Calculated properties

Within r2SCAN+rVV10, the etch step *Pd + *F → PdF(g) (the Pd is an adatom, and takes F from the terrace) on (111) surface of palladium carrying 1.0 F per nm² on the terrace (cell area 1.05 nm²) (remark: r2SCAN+rVV10's magnetism here may be an artefact) is found to have a Pd-F separation at the saddle point (bond formed in the reaction) of 2.53 Å, a Pd-F interatomic distance at the saddle point, shorter of two bonds the reaction breaks of 2.17 Å, a r‡(Pd-F), longer of two cleaved bonds of 2.53 Å and a lower-bound estimate of the imaginary harmonic frequency at the transition state of 97 cm⁻¹.